Calculated properties

- InAsS4 (No. 82): PET-OMAD-S+D3(BJ) (machine-learned potential) (remark: doubtful: it relaxed to a cell whose proportions differ from the given one's by over 8%) Hill shear modulus 15.01 GPa, isotropic Young's modulus in the Voigt–Reuss–Hill (VRH) scheme 37.61 GPa, second-order elastic constant C11 38.84 GPa, second-order elastic constant C12 11.11 GPa, second-order elastic constant C13 23.60 GPa, second-order elastic constant C33 38.78 GPa